Computed values

diamond cubic silicon in Fd-3m, Tl at a substitutional site, charge 0, spin 1/2, about C3v symmetry, nucleus: Tl with 4 Si at 2.52 to 2.64 Å, part of the defect, 2.64 Å from the atom with the most spin / DFT-HSE06 (remark: probably depends on the cell's size; the isotropic part lacks core polarization) / isotropic ²⁰⁵Tl hyperfine coupling a -1389 MHz / axial ²⁰⁵Tl hyperfine coupling b (A∥ = a + 2b) 410 MHz